plutonium tetrabromide [C2/m, no. 12] by r2SCAN+rVV10 => depth of the opposite-spin VBM below the overall VBM 0.26 eV, E_CBM(opposite spin) − E_CBM 1.27 eV
BaCe(PO4)2 [C2/c] by r2SCAN => average volume of barium atoms by Bader partitioning 24.0 Å3, average volume of cerium atoms by Bader partitioning 14.9 Å3, average volume of phosphorus atoms by Bader partitioning 2.7 Å3, average volume of oxygen atoms by Bader partitioning 14.2 Å3
NdRhSi3 [I4mm, no. 107] by r2SCAN (remark: 4f levels left out) => theoretical band gap 0.00 eV
ullmannite-type PdSbS [P213] by r2SCAN => R at λ = 450 nm 41 %, R at λ = 550 nm 38 %, R at λ = 633 nm 48 %, R at λ = 650 nm 49 %
Sr2Cu6Zn3 [R-3c, no. 167] by r2SCAN => theoretical band gap 0.00 eV
Rb2PbMnCl6 [Fm-3m] by HSE06 => magnitude of the largest Mn magnetic moment within atomic spheres 4.45 Bohr magnetons
C11H14BrNO2 [P-1] by r2SCAN+rVV10 => electron DOS mass mde 14 m₀, electron effective density of states (Nc) at room temperature 1.3e+21 per cm³, ΔE to next CB 0.00 eV, mh 6.6 m₀, hole density-of-states effective mass 6.9 m₀, effective density of states in the valence band at room temperature 4.5e+20 per cm³
CsBrF [I4/mmm, no. 139] by HSE06 => theoretical min. direct gap 3.93 eV, theoretical band gap with SOC 3.76 eV
C10H10F6N2PPd [P-1, no. 2] by r2SCAN+rVV10 => avg. Bader charge (N) -1.35 e, avg. Bader charge (H) 0.16 e, avg. Bader charge (Pd) 0.47 e, avg. Bader charge (C) 0.16 e, avg. Bader charge (P) 4.00 e, avg. Bader charge (F) -0.83 e
LiAcNH [P4/nmm, no. 129] by r2SCAN => in-plane electron effective mass m*ab 0.31 m₀, electron effective mass me* along the c direction 0.80 m₀
Y6Sn2AsTe3 [C2/m, no. 12] by r2SCAN+rVV10 => ħω_p (intraband, unscreened) 2.96 eV, minimum unscreened plasma energy over polarizations 2.74 eV, position of the lowest plasmon resonance 15.26 eV, solar absorptance αs (opaque) 62 %, T_vis of a 10 nm film 42 %, spectral width of the hyperbolic regime 0.00 eV
Ba2Pd6GaSn [C2/m, no. 12] by r2SCAN => avg. Bader charge (Ba) 1.33 e, avg. Bader charge (Pd) -0.56 e, avg. Bader charge (Ga) 0.35 e, avg. Bader charge (Sn) 0.32 e